Simulation summary

formula, space group, functional, remark, largest atom-resolved magnetic moment [μ_B], μ_0M_s [T], Fermi-level spin polarization magnitude [%], energy of the lowest non-ferromagnetic order relative to the ferromagnetic state [meV per magnetic atom]
orthorhombic ScTiFe2, #63, DFT-PBEsol, the magnetic order is undecided, 0.25, 0.07, 45, 2